1. sodium chloride (100) (Fm-3m) on top of lanthanum aluminate (110) (Pm-3m), coincidence cell 3: r²SCAN+rVV10 with HSE06 band edges valence band offset (film relative to the substrate) -0.674 eV, conduction band offset (film relative to the substrate) 1.14 eV
2. Ho3Pt2Al4 in P-62m: DFT-PBEsol (remark: 4f moments left out) net spin moment 0.00 μ_B/atom
3. orthorhombic In3Zr4SnTe4 in #47: DFT-r2SCAN crystallographic density D_x 7.64 g/cm3, decomposition energy ΔE_d (compound minus competing phases) 50 meV/atom, crystal binding energy relative to isolated atoms 4.23 eV/atom, electronic density of states at the Fermi level N(E_F) 0.31 per eV per atom
4. pentaniobium trisilicide (100) (I4/mcm)/potassium chloride (100) (Fm-3m) junction: r²SCAN+rVV10 shortest nearest-neighbour distance across the interface 2.58 Å, interface dipole 1.90 eV
5. Fm-3m BaS(100) on F-43m SiC(110): r²SCAN+rVV10 interfacial work of separation 1.22 J/m^2, shortest nearest-neighbour distance across the interface 2.45 Å, interface dipole -2.75 eV
6. FeCo (110) (Pm-3m)/calcium fluoride (110) (Fm-3m) junction: r²SCAN+rVV10 shortest nearest-neighbour distance across the interface 2.28 Å, interface dipole 2.54 eV
7. Fm-3m SrO(100) on Pm-3m Sr3BiN(110), fit 2: r²SCAN+rVV10 interfacial work of separation 0.522 J/m^2, shortest nearest-neighbour distance across the interface 2.53 Å, interface dipole -0.505 eV
8. hafnium digermanide (001) (Cmcm)/zinc fluoride (100) (P42/mnm) junction: r²SCAN+rVV10 (remark: this method failed a lab check: work of separation) interfacial work of separation 1.13 J/m^2
9. iron (100) (Im-3m)/calcium sulfide (100) (Fm-3m) junction: r²SCAN+rVV10 (remark: this method failed a lab check: work of separation) interfacial work of separation 0.733 J/m^2
10. aluminum nitride (10-10) (P63mc) on top of hafnium germanate (001) (I41/a): r²SCAN+rVV10 with HSE06 band edges valence band offset (film relative to the substrate) 2.11 eV, conduction band offset (film relative to the substrate) 1.51 eV
11. P-3m1 Sb2Te(0001) on I4/mmm Bi2O2Se(103): r²SCAN+rVV10 (remark: this method failed a lab check: work of separation) interfacial work of separation 0.432 J/m^2
12. tetragonal TaOs4Al3 in #139: DFT-r2SCAN r2SCAN-calculated adhesion work W_adh at the interface with MgO(001) 2.35 J/m^2